Calculated properties

compound  method  result
Pt(111) on Ta2N(11-2-1)  r²SCAN+rVV10  work of separation 5.36 J m⁻²; minimum interfacial distance 2.52 Å; ΔΦ (film relative to the substrate) 1.49 eV
CaHBr(001) on Ge2Sb2Te5(0001)  r²SCAN+rVV10  work of separation 0.227 J m⁻²; minimum interfacial distance 3.84 Å; dipole potential step across the interface -0.0337 eV